According to r2SCAN+rVV10, the reaction SiHCl3(g) → SiHCl2* + Cl* (dissociative adsorption) at the two atoms of one dimer (bare Si and bare Si) on otherwise Cl-covered Si(001)-2×1 (2.36 nm² cell) has a zero-point vibrational energy (ZPVE) correction to the barrier height, measured from the adsorbed state of -0.01 eV, a ZPE correction to the apparent activation barrier, measured from the separated reactants of 0.01 eV, a change in the pre-reaction adsorption energy on including ZPE of 0.02 eV and a zero-point vibrational contribution to the energy of reaction, with the separated reactants as the zero of energy and the product as the final state of 0.04 eV.